DFT results

Crystal	Space group	Method	Bulk modulus B [GPa]
La2YInN	P4/mmm	DFT-PBEsol	78